Simulation summary

IrO₄Si (#65) by r²SCAN -> largest atomic moment 0.30 μB, magnetisation 0.00 T, size of the spin polarisation at Fermi level 0.00 %, lead of parallel spins over the best other order -13 meV per magnetic atom
Cr₂InAs₃ (chromium indium arsenide) (#31) by r²SCAN+rVV10 -> largest atomic moment 3.06 μB, magnetisation 0.00 T, size of the spin polarisation at Fermi level 0.00 %, lead of parallel spins over the best other order -66 meV per magnetic atom